DFT results

Calculations on the (001) surface of BiInS3 (Pnma) (6.5 Å film) with DFT-PBEsol yield a γ_surf of 0.15 J/m^2. With r2SCAN+D3(BJ)-ATM, we obtain for In2GaP2As(010) surface (Cm) (6.1 Å film) a γ_surf of 0.84 J/m^2. Calculations on La6CO5(010) surface (C2/m) (16.4 Å film) with WC (remark: doubtful: it includes the strain energy of another functional's geometry) yield a γ_surf of 1.35 J/m^2. With WC, we obtain for In2GaPSb2(11-20) surface (P3m1) (4.4 Å film) (remark: doubtful: it includes the strain energy of another functional's geometry) a γ_surf of 0.43 J/m^2.